crystal; system; method; remark; result
diffusion of Bi along the coincidence interface between Cu(111) and N-terminated TiN(111); near-coincidence 4:3 cell, rotated through 30°, TiN layer under -2.4% and -2.4% in-plane strain; GGA-PBEsol; "the same calculation in r2SCAN missed its lab check; an idealized interface"; "energy difference between substitutional Bi and the most stable state of Bi there 0.21 eV; ΔE(Bi_Cu–V_Cu) vs. the lowest-energy Bi configuration there 0.00 eV"
clean (111) surface of rhodium; "Cl atom (bonded to In, and to Rh of the surface; one of 3 alike) of intact adsorbed InCl3, at a coverage of 1.01/nm²"; r2SCAN+rVV10; at best metastable, as a reacted form is lower; "bonded Cl–In distance 2.66 Å; Cl(adsorbate)-Rh(surface) bond distance 2.44 Å; height relative to the topmost heavy atom of the surface before adsorption 2.5 Å"
gallium zinc oxide (amorphous, 2 Ga per 1 Zn); "Zn atom (bonded to 6 O; 3.60 Å from the defect) at interstitial H (charge -1; as H on metal; nearest metals Ga at 1.5 Å, Zn at 2.4 Å, Ga at 2.5 Å, Ga at 2.9 Å and Ga at 3.3 Å)"; r²SCAN; "such values missed their lab check; a learned potential made the glass; usually not the lowest form at this charge"; "electric quadrupole interaction constant C_Q(⁶⁷Zn) -23.8 MHz; quadrupolar asymmetry parameter η_Q 0.19"
indium gallium oxide (amorphous, 1 In per 1 Ga); "Ga atom (neighbours O at 1.85, 1.86, 1.86, 2.04 and 2.15 Å; nearest metal Ga at 2.94 Å; 2.53 Å from the defect) at interstitial H (charge +1; as a hydroxyl; nearest metals Ga at 2.5 Å, In at 2.6 Å, In at 2.9 Å, Ga at 3.1 Å and Ga at 3.2 Å)"; LAK ΔSCF on r2SCAN geometries; "not checked against measurements; a learned potential made the glass; without the cell's charged background, about 0.2 eV higher per unit of positive charge"; ΔBE(Ga 2p) relative to the Ga mean in the defect-free film -0.01 eV